Simulation summary

A neutral Zn interstitial in PdNiZn5 in P4/mmm (28-atom cell, from the pure elements) was studied in r²SCAN, where its formation energy equals -0.5 eV.